tetragonal ordered AuIn0.5Ga1.5 (P-4m2) was studied in DFT (r2SCAN), where its mean atomic volume equals 20 Å^3/atom.

LaCeGeSi (Amm2) was studied in DFT (r2SCAN), where its mean atomic volume equals 26 Å^3/atom.

monoclinic FeCsP2S7 (C2) was studied in r2SCAN+rVV10, where its mean atomic volume equals 25 Å^3/atom.

Within DFT (r2SCAN), orthorhombic ZrInMnS3 (Cmcm) is found to have a mean atomic volume of 22 Å^3/atom.